First-principles data

[r2SCAN] La2CuSi2 (C2/m): energy of formation = -0.71 eV/atom
[PBEsol] orthorhombic In₄TlI₅ (#71): energy of formation = -0.58 eV/atom
[PBEsol] hexagonal Al₂GaC (#194): energy of formation = -0.04 eV/atom
[r2SCAN] monoclinic AlGa₄InSc₂As₈ (#6): energy of formation = -0.56 eV/atom
[LDA] orthorhombic CrZr₂N₃ (#71) (remark: doubtful: it includes the strain energy of another functional's geometry): energy of formation = -1.69 eV/atom
[PET-OMAD-S (machine-learned potential)] cubic Ag₇Rh (#225): energy of formation = 0.10 eV/atom
[AM05] monoclinic Cd₂BaCs₂S₄ (#12) (remark: doubtful: it includes the strain energy of another functional's geometry): energy of formation = -1.13 eV/atom
[TM] orthorhombic Sn₃Au₃K (#59) (remark: doubtful: it includes the strain energy of another functional's geometry): energy of formation = -0.27 eV/atom
[rev-vdW-DF2] orthorhombic WSSe (#62) (remark: doubtful: it includes the strain energy of another functional's geometry): energy of formation = -0.77 eV/atom
[r2SCAN] marcasite-type RuN₂ (remark: doubtful): energy of formation = 0.21 eV/atom
[PBEsol] rhombohedral Ag₂LaCa₂Ge₂ (#166): energy of formation = -0.52 eV/atom
[PBEsol] monoclinic GaAl₂InAs₂Sb₂ (#8): energy of formation = -0.18 eV/atom
[PBEsol] monoclinic InAl₇B₂N₄As₆ (#6): energy of formation = -0.36 eV/atom
[MACE-MPA-0 (machine-learned potential)] SrCaHgP2 (Cmc21): energy of formation = -0.85 eV/atom
[HSE06] cubic TaTlRa₂O₆ (#225): energy of formation = -2.40 eV/atom
[PET-OMat-S (machine-learned potential)] Mn2B (I4/mcm): energy of formation = -0.43 eV/atom; vs measured: formation enthalpy -91.6 kJ/mol (tetragonal, 298 K)